Crystal	System	Functional	d(N–O) at the transition state for the bond being cleaved [angstrom]	Imaginary frequency of the transition state (magnitude, rigid slab) [1/cm]	net Bader charge of the adsorbate at the transition state [e]	ZPE(TS) − ZPE(reactant state) [eV]
the reaction N2O* → N2* + O* on Rh(111) precovered with 1.3 hfac per nm²	1.57 nm² cell, hfac: hexafluoroacetylacetonate	rev-vdW-DF2	1.55	511	-0.67	-0.04